First-principles data

Formula; Space group; Functional; Calculated minimum direct band gap [eV]
realgar (As4S4); P21/c, monoclinic; HSE06; 2.55